With mBEEF, we obtain for a neutral magnesium vacancy in MgRhPdGa [F-43m, No. 216] (32-atom host supercell) a DOS near E_F (about ±0.4 eV) of 0.281 states/eV per atom. Calculations on BaSn2O3 [Cmcm] with MACE-MPA-0 (machine-learned potential) yield a ΔE_f of -1.9 eV atom⁻¹. With r2SCAN, we obtain for vanadium replacing gold in yuanjiangite (AuSn) (1-in-16 replacement) (remark: doubtful) a DOS near E_F (about ±0.4 eV) of 0.362 states/eV per atom and a net μ_spin per cell of 3.597 μB. With r2SCAN, we obtain for Y substituting for La in LaVO4 [P21/c] (1 in 4) an a of 6.698 Å, a cell length b of 7.212 Å, a length of lattice vector c of 8.335 Å, an average distance from the impurity site to the 9 nearest atoms of 2.517 Å and a volume change per atom of -2.755 %.